crystal, case, method, remark, result
hexagonal lanthana, "lanthanum monovacancy, charge 0, spin 1/2, about C1 symmetry, nucleus: La with 7 O at 2.28 to 2.79 Å, 2.63 Å from the atom with the most spin", DD-PBE0 on HSE06 geometries, "a lower, rearranged state exists; the state is in doubt; the isotropic part lacks core polarization", isotropic ¹³⁹La hyperfine coupling a -8.88 MHz; axial ¹³⁹La hyperfine coupling b (A∥ = a + 2b) 0.54 MHz
Mo(110) (clean) vs. a-SiO2 (4.1 OH nm⁻²), "initial uptake of bis(tert-butylimido)bis(dimethylamido)molybdenum after the inhibitor acetic acid (100 Pa; a layer with a one-molecule gap in each cell wherever it stays), precursor at 10 Pa", transition-state theory on rev-vdW-DF2//r2SCAN+rVV10 (no better than guessing on published processes), "this method missed its lab check on sticking probabilities; first steps on ideal surfaces, not a film's selectivity; one patch of a glass that a learned potential made; the slab has a lower form; this approach missed its lab check on selectivity; uptake on SiO2 is rough", log10 of the uptake rate on Mo(110) over that on SiO2 (150 °C) -19.6